revTPSS run on SrY3Zn2 (P4/mmm) (remark: doubtful: it includes the strain energy of another functional's geometry) finished: formation energy from the elements = -0.14 eV/atom
OFR2 run on AgIr2Cu (P4/mmm), lattice fixed to that of RuIr2Cu finished: density of states N(E) averaged over approximately E_F ± 0.2 eV = 1.514 states/eV per atom, average electron speed at the Fermi level = 3.092 10⁵ m/s
LDA run on Ta3VPt4 (I4/mmm) finished: density of states N(E) averaged over approximately E_F ± 0.4 eV = 0.687 states/eV per atom
HSE06+D3(BJ) run on ZrMoS4 (Pmmn) finished: G_H = 30.26 GPa, Hill Young's modulus E_H = 77.57 GPa, isotropic Poisson ratio (VRH) = 0.282